DFT results

Task: estimate the r2SCAN result for Y3Ni4B4N3 in #139.
Answer: unscreened plasma energy of free electrons 4.26 eV, least unscreened plasma energy over polarisations 3.97 eV, lowest plasmon 14.74 eV, sunlight absorbed by an opaque piece 51 %, daylight through a 10 nm film 38 % and width of hyperbolic range 0.00 eV

Q: What does r²SCAN+rVV10 give for Pb4HgSe5 in I4/mmm?
A: The mean Bader charge (Pb) is 0.94 e, the mean Bader charge (Hg) is 0.49 e and the mean Bader charge (Se) is -0.85 e.

Q: What does r²SCAN+rVV10 give for NaSbSe2 in #15?
A: The mean Bader basin volume (Na) is 9.7 Å³, the mean Bader basin volume (Sb) is 24.6 Å³ and the mean Bader basin volume (Se) is 35.7 Å³.

Q: What does r²SCAN+rVV10 give for Ga2GeTe4 in #82?
A: The theoretical band gap is 0.3 eV.

Q: What does r2SCAN give for YCo3Ga2 in #65?
A: The elastic constant (C11) is 213 GPa, the elastic constant (C12) is 59.6 GPa, the elastic constant (C13) is 89.0 GPa, the elastic constant (C22) is 181 GPa, the elastic constant (C23) is 68.6 GPa and the elastic constant (C33) is 242 GPa.

Q: What does r²SCAN+rVV10 give for AsS5Cl in #1?
A: The field gradient Vzz (As) is -22.4 ×10²¹ V/m², the field gradient's asymmetry (As) is 0.70, the quadrupole coupling size (As) is 169 MHz, the highest NQR line (As) is 91.1 MHz, the field gradient Vzz (Cl) is 25.7 ×10²¹ V/m² and the field gradient's asymmetry (Cl) is 0.02.

Task: estimate the r2SCAN result for FeCoIrAl in F-43m.
Answer: volume 13 Å³ per atom

Q: What does r²SCAN+rVV10 give for ordered Mg0.75Hg0.25Te in #215?
A: The shear modulus is 13.0 GPa, the Young's modulus is 35.2 GPa, the Poisson ratio is 0.35, the density is 4.83 g/cm³, the hydrostatic bulk modulus is 39.5 GPa and the universal anisotropy index is 1.0.

Task: estimate the r²SCAN+rVV10 result for C14H11FN2O3 in #9.
Answer: nearest neighbours (H–O) 1.00 Å, nearest neighbours (C–H) 1.08 Å, nearest neighbours (C–O) 1.24 Å, nearest neighbours (N–N) 1.26 Å, nearest neighbours (C–F) 1.34 Å and nearest neighbours (C–C) 1.38 Å

Task: estimate the r2SCAN result for Sc4IrCu3 in #166.
Answer: formation energy -0.5 eV per atom

Task: estimate the r2SCAN result for YNiIn5 in #123.
Answer: unscreened plasma energy of free electrons 5.35 eV, least unscreened plasma energy over polarisations 4.31 eV, lowest plasmon 12.35 eV, plasmonic quality −ε1/ε2 at 633 nm 0.14, sunlight absorbed by an opaque piece 35 % and daylight through a 10 nm film 15 %

Q: What does r²SCAN+rVV10 give for BiInS2 in #15?
A: The wavelength (dip in reflectance) is 500 nm and the reflectance (dip in reflectance) is 27 %.